DFT results

Calculations on a zero-bias junction of w-ZnO(0001) with Ta-terminated TaC(111) on both sides (8 cation planes thick, rock-salt TaC strained to fit the film, single domain) with r2SCAN+rVV10 (remark: not checked against measurements; an interface reacted; carriers spilled into the film in r2SCAN+rVV10, so barriers and fields reflect a pinned band edge, not the interface) yield an out-of-plane zero-field polarization of the structure in the film's middle (counted from the layered hexagonal structure) of 88.0 μC/cm².
Calculations on a ferroelectric Pca2_1 ZrO₂(111) film sandwiched between Ru(0001) electrodes under short-circuit conditions (6 cation planes thick, hcp Ru strained to fit the film, abrupt single-domain model, polarization counted from cubic fluorite, with 1/2 N added for each outermost cation at its top interface, polarized away from the top interface) with r2SCAN+rVV10 (remark: not checked against measurements) yield an out-of-plane zero-field polarization of the structure in the film's middle (counted from cubic fluorite) of 31.4 μC/cm², an electric displacement field in the film's middle of 31.3 μC/cm², an out-of-plane strain in the film's middle (relative to the bulk at the same in-plane lattice) of 0.0 % and a mean out-of-plane polar cation-anion offset in the bulk of 0.17 Å.